Calculated properties

r2SCAN+U+rVV10 run on V3OI7 (space group P3m1) finished: energy of exfoliation = 14.0 meV Å⁻², energy of exfoliation = 64 meV atom⁻¹, vacuum level difference between the two sides of the monolayer = 0.18 eV
r2SCAN+rVV10 run on ZnAu2F8 (space group C2/m) finished: energy of exfoliation = 24.8 meV Å⁻², energy of exfoliation = 65 meV atom⁻¹, monolayer ionization potential = 8.47 eV, electron affinity (EA) of a single layer = 6.13 eV
r2SCAN+rVV10 run on Br1 Hf1 I5 Tl2 (space group I4mm) finished: energy of exfoliation = 18.8 meV Å⁻², energy of exfoliation = 134 meV atom⁻¹, exfoliation energy of the unrelaxed monolayer = 25.3 meV Å⁻², vacuum level difference between the two sides of the monolayer = 1.14 eV, layer thickness z_max − z_min from atomic coordinates = 5.40 Å
r2SCAN+rVV10 run on PbSe (space group I4/mmm) finished: energy of exfoliation = 16.7 meV Å⁻², energy of exfoliation = 79 meV atom⁻¹, interlayer binding energy for an energetically more favourable stacking = 30.4 meV Å⁻², monolayer ionization potential = 4.60 eV
r2SCAN+rVV10 run on Pr(NH2SO3)3·2H2O (space group P-1) (remark: 4f levels left out) finished: energy of exfoliation = 30.5 meV Å⁻², energy of exfoliation = 39 meV atom⁻¹, exfoliation energy of the unrelaxed monolayer = 38.2 meV Å⁻², monolayer ionization potential = 7.10 eV
r2SCAN+rVV10 run on Pt1 S8 Ti3 (space group R-3m) finished: energy of exfoliation = 19.0 meV Å⁻², energy of exfoliation = 63 meV atom⁻¹, interlayer binding energy for an energetically more favourable stacking = 21.1 meV Å⁻², monolayer ionization potential = 6.15 eV
r2SCAN+rVV10 run on In2S5 (space group C2/c) finished: energy of exfoliation = 24.3 meV Å⁻², energy of exfoliation = 34 meV atom⁻¹, exfoliation energy of the unrelaxed monolayer = 29.8 meV Å⁻², monolayer ionization potential = 5.56 eV, electron affinity (EA) of a single layer = 3.96 eV
r2SCAN+rVV10 run on Te (space group R-3m) finished: energy of exfoliation = 20.5 meV Å⁻², energy of exfoliation = 104 meV atom⁻¹, interlayer binding energy for an energetically more favourable stacking = 22.7 meV Å⁻²
r2SCAN+rVV10 run on C5H10Ag2N4S2 (space group P2/c) finished: energy of exfoliation = 24.3 meV Å⁻², energy of exfoliation = 43 meV atom⁻¹, monolayer ionization potential = 4.68 eV, electron affinity (EA) of a single layer = 1.30 eV
r2SCAN+rVV10 run on Cu1 S6 Ta2 (space group C2/m) finished: energy of exfoliation = 21.3 meV Å⁻², energy of exfoliation = 70 meV atom⁻¹, single-layer electronic density of states at the Fermi energy = 0.46 per eV per atom, monolayer work function = 5.72 eV, layer thickness z_max − z_min from atomic coordinates = 3.63 Å
r2SCAN+U+rVV10 run on CrSb2F12 (space group P-1) finished: energy of exfoliation = 17.8 meV Å⁻², energy of exfoliation = 29 meV atom⁻¹, monolayer ionization potential = 7.06 eV
r2SCAN+rVV10 run on C5H6O7U (space group P21) finished: energy of exfoliation = 11.1 meV Å⁻², energy of exfoliation = 24 meV atom⁻¹, exfoliation energy of the unrelaxed monolayer = 13.5 meV Å⁻², monolayer ionization potential = 7.60 eV
r2SCAN+rVV10 run on B1 O3 Sb1 (space group P-1) finished: energy of exfoliation = 22.2 meV Å⁻², energy of exfoliation = 49 meV atom⁻¹, monolayer ionization potential = 6.11 eV
r2SCAN+rVV10 run on In1 S1 (space group P63/mmc) finished: energy of exfoliation = 15.6 meV Å⁻², energy of exfoliation = 51 meV atom⁻¹, monolayer ionization potential = 6.67 eV, electron affinity (EA) of a single layer = 4.36 eV
r2SCAN+rVV10 run on Mn1 Pt3 Se8 (space group R-3m) finished: energy of exfoliation = 19.7 meV Å⁻², energy of exfoliation = 76 meV atom⁻¹, interlayer binding energy for an energetically more favourable stacking = 21.0 meV Å⁻²
r2SCAN+rVV10 run on At1 Br3 Ca2 (space group R-3m) finished: energy of exfoliation = 9.4 meV Å⁻², energy of exfoliation = 50 meV atom⁻¹, monolayer ionization potential = 7.07 eV, electron affinity (EA) of a single layer = 2.56 eV
r2SCAN+rVV10 run on CrHfSe4 (space group C2/m) finished: energy of exfoliation = 19.1 meV Å⁻², energy of exfoliation = 71 meV atom⁻¹, interlayer binding energy for an energetically more favourable stacking = 21.8 meV Å⁻², single-layer electronic density of states at the Fermi energy = 0.38 per eV per atom, monolayer work function = 6.13 eV
r2SCAN+rVV10 run on Ba2 Cd1 (space group I4/mmm) finished: energy of exfoliation = 40.2 meV Å⁻², energy of exfoliation = 241 meV atom⁻¹, single-layer electronic density of states at the Fermi energy = 0.91 per eV per atom, monolayer work function = 2.87 eV, layer thickness z_max − z_min from atomic coordinates = 3.99 Å
r2SCAN+rVV10 run on Ba2 Rh2 Zn1 (space group R-3m) finished: energy of exfoliation = 28.4 meV Å⁻², energy of exfoliation = 99 meV atom⁻¹, exfoliation energy of the unrelaxed monolayer = 34.5 meV Å⁻², interlayer binding energy for an energetically more favourable stacking = 29.6 meV Å⁻², single-layer electronic density of states at the Fermi energy = 0.49 per eV per atom
r2SCAN+rVV10 run on Ca1 I1 Mg1 Sb1 (space group R-3m) finished: energy of exfoliation = 11.0 meV Å⁻², energy of exfoliation = 25 meV atom⁻¹, monolayer ionization potential = 5.44 eV
r2SCAN+rVV10 run on Ba1 P1 Sc1 (space group P4/nmm) finished: energy of exfoliation = 43.6 meV Å⁻², energy of exfoliation = 132 meV atom⁻¹, single-layer electronic density of states at the Fermi energy = 0.51 per eV per atom, monolayer work function = 2.84 eV, net magnetic moment of the monolayer = 0.15 μB per formula unit
r2SCAN+U+rVV10 run on I1 O1 Ti1 (space group Pmmn) finished: energy of exfoliation = 16.5 meV Å⁻², energy of exfoliation = 39 meV atom⁻¹, monolayer ionization potential = 5.61 eV
r2SCAN+rVV10 run on Y3Ru2 (space group I4/mmm) finished: energy of exfoliation = 98.0 meV Å⁻², energy of exfoliation = 228 meV atom⁻¹, single-layer electronic density of states at the Fermi energy = 0.71 per eV per atom, monolayer work function = 3.08 eV, layer thickness z_max − z_min from atomic coordinates = 6.64 Å
r2SCAN+rVV10 run on H2 Se2 Te1 Th2 (space group R-3m) finished: energy of exfoliation = 17.1 meV Å⁻², energy of exfoliation = 36 meV atom⁻¹, interlayer binding energy for an energetically more favourable stacking = 17.7 meV Å⁻²
r2SCAN+rVV10 run on Nb1 Se2 (space group P63/mmc) finished: energy of exfoliation = 21.8 meV Å⁻², energy of exfoliation = 76 meV atom⁻¹, interlayer binding energy for an energetically more favourable stacking = 22.4 meV Å⁻², monolayer ionization potential = 5.61 eV
r2SCAN+rVV10 run on YCl3 (space group P-31c) finished: energy of exfoliation = 9.2 meV Å⁻², energy of exfoliation = 47 meV atom⁻¹, monolayer ionization potential = 8.74 eV, electron affinity (EA) of a single layer = 3.19 eV, layer thickness z_max − z_min from atomic coordinates = 2.95 Å
r2SCAN+rVV10 run on Cr1 Nb1 Se4 (space group P2/m) finished: energy of exfoliation = 20.4 meV Å⁻², energy of exfoliation = 72 meV atom⁻¹, interlayer binding energy for an energetically more favourable stacking = 21.8 meV Å⁻², single-layer electronic density of states at the Fermi energy = 0.13 per eV per atom, monolayer work function = 5.54 eV
r2SCAN+rVV10 run on Br2 Cd1 I2 In2 (space group C2/m) finished: energy of exfoliation = 16.2 meV Å⁻², energy of exfoliation = 81 meV atom⁻¹, monolayer ionization potential = 5.77 eV
r2SCAN+rVV10 run on H2 Li1 O2 P1 (space group C2/m) finished: energy of exfoliation = 10.3 meV Å⁻², energy of exfoliation = 21 meV atom⁻¹, monolayer ionization potential = 6.60 eV, electron affinity (EA) of a single layer = 0.49 eV, layer thickness z_max − z_min from atomic coordinates = 5.18 Å
r2SCAN+rVV10 run on ordered PdTe0.5Se1.5 (space group C2/m) finished: energy of exfoliation = 32.9 meV Å⁻², energy of exfoliation = 139 meV atom⁻¹, monolayer ionization potential = 5.24 eV
r2SCAN+rVV10 run on Po2 Th1 (space group P-3m1) finished: energy of exfoliation = 16.7 meV Å⁻², energy of exfoliation = 100 meV atom⁻¹, monolayer ionization potential = 5.72 eV
r2SCAN+rVV10 run on Ca2 Si2 Sr1 Zn2 (space group R-3m) finished: energy of exfoliation = 63.4 meV Å⁻², energy of exfoliation = 138 meV atom⁻¹, single-layer electronic density of states at the Fermi energy = 0.40 per eV per atom, monolayer work function = 3.23 eV, net magnetic moment of the monolayer = 1.72 μB per formula unit